An O atom (bonded to 2 Ga and 1 Zn; 3.48 Å from the defect) at interstitial H (charge -1; as a hydroxyl; nearest metals Zn at 2.4 Å, Ga at 2.7 Å, In at 2.8 Å, In at 2.9 Å and Zn at 3.3 Å) in non-crystalline InGaZnO4 was studied in r²SCAN (remark: not checked against measurements; a learned potential made the glass; metals trap two of the electrons, and in HSE06 such forms are almost never as stable as charge +1; includes a lasting rearrangement of the glass; without the cell's charged background, about 0.2 eV higher per unit of positive charge; with the core hole its sign may differ), where its ΔEB(O 1s, initial state) with respect to the pristine-film O average equals -0.17 eV and its initial-state O 1s core-level binding energy shift relative to the same atom in the defect-free structure equals 0.15 eV.